Simulation summary

| Formula | Case | Method | Remark | Result |
|---|---|---|---|---|
| Ge(111), with one H on each top Ge atom | etch step (*Ge)3GeH + HF(g) + H2O(g) → (*Ge)2GeHF + *GeH + H2O(g) (HF breaking the Ge-Ge back bond, with H2O as the proton's relay), 1.25 nm² cell | r2SCAN+rVV10 | - | d(Ge–F) of the new bond in the product 1.78 angstrom; d(Ge–H) of the new bond in the product 1.53 angstrom |
| Si0.5Ge0.5(100)-(2×1), with one F on each dimer atom | etch step (*Ge)2(*SiF)GeF + F(g) → (*Ge)2GeF2 + *SiF• (F• breaking the Ge-Si dimer bond, from the Ge side), 1.22 nm² cell | r2SCAN+rVV10 | one random arrangement of the alloy | bond length of the newly formed Ge–F bond in the product state 1.73 angstrom |
| F-terminated Si(100)-(2×1), one F per dimer atom | etch step (*Si)2(*SiF)GeF + HF(g) → (*Si)(*SiF)GeF2 + *SiH (HF breaking the Ge-Si back bond; Ge in place of the reacting Si atom), A = 1.18 nm² per surface cell | r2SCAN+rVV10 | - | bond length of the newly formed Ge–F bond in the product state 1.73 angstrom; bond length of the newly formed Si–H bond in the product state 1.48 angstrom |
| (0001) surface of β-Si3N4 with 6.0 NH2 nm⁻² and 6.0 NH nm⁻² | etch step (*N)2GeF2 + HF(g) → (*N)GeF3···*NH (HF adding across the Ge-N back bond; once the site has reacted with 1 HF; Ge in place of the reacting Si atom; the site also has a dative bond to *NH2), A = 1.50 nm² per surface cell | r2SCAN+rVV10 | - | bond length of the newly formed Ge–F bond in the product state 1.88 angstrom; bond length of the newly formed N–H bond in the product state 1.03 angstrom |